Computed values

compound, space group, functional, result, experimental value
LuSc2Ni4Sb3, "P3m1, No. 156", DFT (PBE), calculated VBM–CBM gap 0.00 eV, -
zinc aluminum telluride (ZnAl2Te4), "I-42m, No. 121", DFT (r2SCAN), ρ_calc 4.84 g cm⁻³; decomposition energy (negative if stable) 7 meV per atom; cohesive energy of the solid 3.11 eV per atom, ZnAl2Te4 (phase not stated): density 4.95 g/cm³ (structure assignment uncertain)
rutile GeO2, P42/mnm, r2SCAN+rVV10, shear elastic modulus 150 GPa; Young's modulus of elasticity 376 GPa, "shear modulus 150 GPa (tetragonal, isotropic average), Young's modulus 378 GPa (tetragonal, isotropic average)"
Ni2TeSe, "P-6m2, No. 187", r2SCAN linear response, Weiss constant θ from linear-response Jij -461 K, -